First-principles data

PET-MAD-S 1.6 (machine-learned potential) run on YLuCl2F4 [I4/mmm] finished: ΔE_f = -3.80 eV per atom
GAM run on In8Al intermetallic, (100) thin film, thickness of about 10 Å, with substitution of the outermost In by Cd finished: DOS within ~0.2 eV of E_F = 0.420 states/eV per atom
HISS+SOC run on yttrium antimonide (Y2Sb) [P4/nmm, #129], (100) surface plane, slab thickness = 11.0 Å finished: theoretical VBM–CBM gap = 0.00 eV
HISS run on lanthanum tin selenide (La4SnSe3) [I4/mmm, #139], (100) surface plane, slab thickness = 12.3 Å finished: theoretical VBM–CBM gap = 0.00 eV
r2SCAN run on zirconium cobalt germanide (Zr3CoGe2) [Pnma, #62], (001) surface plane, slab thickness = 10.4 Å finished: DOS within ~0.2 eV of E_F = 0.748 states/eV per atom
PBEsol run on Rb2KAg3Sb2 [R-3m], neutral potassium-on-rubidium antisite defect, 32 atoms per supercell finished: theoretical max. energy gap near E_F = 1.237 eV, theoretical E_gap (HOMO-LUMO) = 1.237 eV
HSE06 run on TaCo6Al [P-6m2], neutral Ta-on-Co antisite (site 2 of 2), 24-atom cell, from the pure elements (remark: doubtful: it includes the strain energy of another functional's geometry) finished: formation enthalpy = 1.38 eV
PBEsol run on Au5Ag2Al [Pbam] (remark: without LO-TO splitting) finished: top zone-centre optical mode = 259 1/cm
HSE06 run on cesium lithium cadmium selenide (CsLiCdSe2) [I-4m2, #119] finished: hole effective mass (harmonic mean over directions) = 0.770 mₑ
HSE06 run on Ge2O6SnZn [R3, #146] finished: DOS within ~0.4 eV of E_F = 0.057 states/eV per atom
WC run on BrIK [C2/m, #12] finished: highest phonon frequency at q = 0 for the cell used in the calculation = 183.8 1/cm
optB88-vdW run on GeLaSeY [R3m, #160] finished: DOS within ~0.4 eV of E_F = 0.332 states/eV per atom
vdW-DF3-opt2 run on ZrCuSn [P63mc] finished: DOS within ~0.4 eV of E_F = 0.430 states/eV per atom
r2SCAN run on Ga2In2PSb3 [P3m1, #156], (11-20) surface plane, slab thickness = 6.5 Å finished: surface energy per unit area = 0.46 J m⁻²
HSE06 run on VW2B2 [P4/mbm], C substituting for B, 1 in 12 finished: DOS within ~0.4 eV of E_F = 0.334 states/eV per atom
r2SCAN run on lanthanum rhodium nickel boride (LaRh2NiB) [P2/m, #10], Co_Ni, substituted fraction x = 1/6 finished: substitution energy E_sub = 0.52 eV
HSEsol run on Pd4Ag3Ga intermetallic [I4/mmm, #139], (100) surface plane, slab thickness = 8.3 Å finished: DOS within ~0.2 eV of E_F = 0.218 states/eV per atom
r2SCAN run on Ag6CsRbS2Te2 [Cm, #8] finished: average volume per atom = 34.1 Å³/atom
AM05 run on Na2Li2CaBi2 intermetallic [R-3m, #166] (remark: doubtful: it includes the strain energy of another functional's geometry) finished: ΔE_f = -0.56 eV per atom
optPBE-vdW run on Ga4InN2P2Sb [Cm, #8] finished: theoretical VBM–CBM gap = 0.00 eV
LDA run on V3Al [P4/mmm], (110) surface, 6.5 Å film (remark: doubtful: it includes the strain energy of another functional's geometry) finished: surface energy per unit area = 2.66 J m⁻²
LDA run on Sr2Pb [Pnma], (001) surface, 15.1 Å film (remark: doubtful: it includes the strain energy of another functional's geometry) finished: surface energy per unit area = 0.70 J m⁻²
optB88-vdW run on Li2In2STe3 [C2], Bi substituting for Te (site 1 of 2), 1 in 12 finished: total magnetic moment per cell = 1.001 μB, largest local spin magnetic moment μ_spin = 0.449 μB
r²SCAN+SOC run on CaYAgCu [F-43m], neutral Ca-on-Y antisite, 32-atom cell, from the pure elements finished: formation enthalpy = 0.13 eV